First-principles data

Calculations on the potassium beryllium phosphide KBeP (P6₃/mmc) with PBE yield a computed band gap of 1.10 eV. Calculations on the cesium potassium cadmium telluride CsKCdTe₂ (I-4m2) with HSEsol yield a computed min. direct gap of 1.45 eV and a ρ of 4.56 g/cm^3. With PBEsol, we obtain for CaYO₂(NO₂) (Cmm2) a mean linear thermal expansion coefficient at 300 K (full QHA, PBEsol) of 16.9 ppm/°C and a degree of compensation of positive thermal expansion by NTE modes at T = 300 K, calculated with PBEsol of 0.0 %. Calculations on U2Ge (Pnma) with r²SCAN yield an average volume per atom of 21.6 Å^3/atom. Calculations on NaNiRuO4 (P-1) with r2SCAN+U yield a largest atom-resolved magnetic moment of 1.57 μB, a magnetization of 0.00 T and an E(lowest non-FM order) − E(FM) of -95.6 meV per magnetic atom. With r2SCAN+U, we obtain for FeNbO4 (P-421m) a shear modulus μ of 99 GPa and a Young's modulus of 258 GPa. With r2SCAN+U, we obtain for the magnesium cobalt chromium oxide MgCoCr₄O₈ (F-43m) a computed band gap of 2.70 eV. Calculations on CoTcO3 (R-3) with r²SCAN yield an average volume per atom of 10.5 Å^3/atom.